[the study of a defect in DD-RSH-CAM (with r2SCAN's lattice and size correction)] Al3BO6 (Pnma), F on O's site: defect's donor level by DD-RSH-CAM, below the conduction-band bottom = 2.74 eV, defect's acceptor level by DD-RSH-CAM, above the valence-band top = 7.00 eV, defect's deepest level by DD-RSH-CAM, from the nearer band edge = 2.74 eV
[band alignment in G0W0 (on r2SCAN's bands)] LaBO3 (R-3c), (01-18) surface, atoms: as cut: ionisation energy by G0W0 = 7.09 eV, electron affinity by G0W0 = -0.06 eV
[r2SCAN] NaCaGd3Bi2Te2O13 (C2/m): volume = 18 Å³ per atom
[r2SCAN+U+rVV10] α-VTeO4 (P21/c) (remark: the magnetic order is undecided): magnetic moment = 0.2 μB per atom
[r2SCAN] Y2AlGeSi (Imm2): magnetic moment = 0.0 μB per atom
[r2SCAN] CdZnGaAlSbAsS2 (P21): bulk modulus = 63 GPa
[PBEsol] KSbS2 (P21/c): magnetic moment = 0.0 μB per atom
[PBEsol] Sc5InN5 (P4/mmm): mean surface energy of the equilibrium shape = 0.58 J/m², share of the equilibrium shape on its main form of face = 69 %, flatness of the equilibrium shape = 4.61, elongation of the equilibrium shape = 1, sphericity of the equilibrium shape = 0.62, formation energy of a 5 nm particle = -1.686 eV per atom